| compound | system | theory | remark | result |
|---|---|---|---|---|
| initially bare monoclinic HfO2(-111), after adsorbing 0.8 HBr per nm² | 1.31 nm² cell | r2SCAN+rVV10 | - | mean Bader charge per added hydrogen atom bonded to 1 O 0.60 e; average H–O bond length of added H bonded to 1 O 0.966 Å |
| hydroxylated anatase TiO2(001) (4.7 terminal OH nm⁻²) after exchange of 0.8 OH nm⁻² for Cl | A = 1.28 nm² per surface cell | r2SCAN+rVV10 | a rebuilt layer, which a real surface needn't reach | mean Bader charge per added chlorine atom bonded to 1 Ti -0.62 e; average Cl–Ti bond length of added Cl bonded to 1 Ti 2.310 Å |
| initially bare α-Al2O3(0001), after adsorbing 0.7 HBr per nm² | 1.37 nm² cell | r2SCAN+rVV10 | - | mean Bader charge per added hydrogen atom bonded to 1 O 0.62 e; average H–O bond length of added H bonded to 1 O 0.970 Å |
| α-quartz SiO2(0001) after exchange of 4.9 O/nm² for F at a F:O ratio of 2:1, starting from the bare siloxane termination | A = 1.44 nm² per surface cell | r2SCAN+rVV10 | a rebuilt layer, which a real surface needn't reach | mean Bader charge per added fluorine atom bonded to 1 Si -0.86 e; average F–Si bond length of added F bonded to 1 Si 1.567 Å |